First-principles data

crystal & space group & functional & volume [Å³/atom] \\
\hline
rhombohedral Pt$_4$Al$_3$Ge & R3 & GGA-PBEsol & 15 \\
hexagonal CoPd & P6$_3$/mmc & MACE-MPA-0 (machine-learned potential) & 13 \\